Simulation summary

r2SCAN+U run on Mg30CoFeO32 (space group P4/mmm) finished: mean Bader atomic volume of magnesium = 4.5 Å3, mean Bader atomic volume of cobalt = 8.9 Å3, mean Bader atomic volume of iron = 9.0 Å3, mean Bader atomic volume of oxygen = 13.9 Å3
r2SCAN+rVV10 run on Rb₂Sm₂US₆ (space group C2/m) finished: E_form = -2.04 eV/atom
r²SCAN run on ordered Hf₀.₅Ti₀.₅N (space group P4/mmm) finished: R at λ = 450 nm = 44 %, R at λ = 550 nm = 81 %, R at λ = 633 nm = 88 %, R at λ = 650 nm = 88 %
r2SCAN+U run on MnTa₂(P₂O₇)₃ (space group P2₁/c) finished: depth of the opposite-spin VBM below the overall VBM = 2.26 eV, absolute difference between majority- and minority-spin CBM energies = 0.03 eV
r²SCAN run on FeRhPt (space group Cmcm) finished: R at λ = 450 nm = 68 %, R at λ = 550 nm = 67 %, R at λ = 633 nm = 68 %, R at λ = 650 nm = 68 %
r2SCAN+U run on MnP4O11 (space group P21/c) finished: distance to the convex hull = 0.0 meV/atom, density ρ = 2.65 g/cc
r2SCAN+rVV10 run on Sr2AgAu3Bi4 (space group P-4m2) finished: real part of the dielectric function at 633 nm = 2.7, imaginary part of the relative permittivity at 633 nm = 21
r²SCAN run on Sc3Ni2In4 (space group P-6) finished: unscreened plasma energy of the conduction electrons = 2.94 eV, smallest principal value of unscreened ħω_p = 1.06 eV, lowest bulk plasmon energy = 12.92 eV, opaque-surface solar absorptance α_sol = 44 %, fraction of daylight transmitted by a 10-nm-thick film = 21 %, hyperbolic spectral bandwidth Δ(ħω) = 0.43 eV
r²SCAN run on K2Ni12As7 (space group P-6) finished: Bader partial charge averaged over K sites = 0.68 e, Bader partial charge averaged over Ni sites = 0.11 e, Bader partial charge averaged over As sites = -0.39 e
r²SCAN run on HfMnRh₄Zn₂ (space group P4/mmm) finished: shear modulus = 80.1 GPa, Young's modulus E = 211 GPa, Poisson's ratio = 0.32, density ρ = 11.2 g/cc, bulk modulus (K) = 192 GPa, elastic anisotropy (universal index) = 0.63
r2SCAN+U run on KSrMnO₄ (space group P2₁2₁2₁) finished: depth of the opposite-spin VBM below the overall VBM = 1.15 eV, absolute difference between majority- and minority-spin CBM energies = 0.85 eV
r²SCAN run on MgAu₅Zn₂ (space group Fmm2) finished: minimum Au–Au interatomic distance = 2.79 Å, nearest-neighbour bond length d(Au–Zn) = 2.79 Å, nearest-neighbour bond length d(Mg–Au) = 2.81 Å